DFT results

| Compound | Symmetry | System | Method | Remark | Result | measured |
|---|---|---|---|---|---|---|
| intermetallic SnPb | I-4m2 | - | PET-MAD-S 1.6 (machine-learned potential) | - | V/N 30.3 A^3/atom | - |
| InMnVF6 | P312 | neutral O interstitial, 27-atom cell | r2SCAN | - | total spin moment per cell 19 μ_B; maximum local spin moment 4.391 μ_B | - |
| intermetallic NiCu(001) | I4_1/amd | film 12.2 angstroms in thickness | PBEsol | - | work function φ 5.01 eV | - |
| YRhNiB2C | I-4m2 | - | r2SCAN | - | lattice parameter a 3.609 Å; c lattice constant 10.55 Å | - |
| Ag9In2Bi | P4/mmm | neutral In vacancy, 24-atom cell, from the pure elements | HSE06 | doubtful: it includes the strain energy of another functional's geometry | E_form 1.02 eV | - |
| trigonal LiNbO3 | - | niobium-site indium (In_Nb), 1-in-8 replacement | RS-DDH | - | calculated largest Eg near the Fermi energy 2.991 eV; calculated occupied-unoccupied gap 1.684 eV; total spin moment per cell 2 μ_B; maximum local spin moment 0.573 μ_B | undoped LiNbO3 (R3c): optical gap 3.78 eV |
| stannite Cu2CdGeSe4 | I-42m | Mg substituting for Cu, 1 in 8 | r2SCAN+SOC | doubtful: it includes the strain energy of another functional's geometry | substitution energy E_sub -1.24 eV | - |
| BaIrPtS5O | P1 | - | PBEsol | - | V/N 21.7 A^3/atom | - |
| La2Co2O5 | C2/c | - | MACE-MPA-0 (machine-learned potential) | - | V/N 13.6 A^3/atom | - |
| SrRhO6I(11-20) | P312 | film 10.4 angstroms in thickness | HSE06 | - | surface energy 1.26 J/m^2 | - |
| CoI3 | C2/m | sheet, 3 layers | rVV10 | - | cleaving energy 0.35 J/m^2 | - |
| intermetallic Ti2TaSn(110) | P4/mmm | film 9.6 angstroms in thickness | PBEsol | - | work function φ 4.52 eV | - |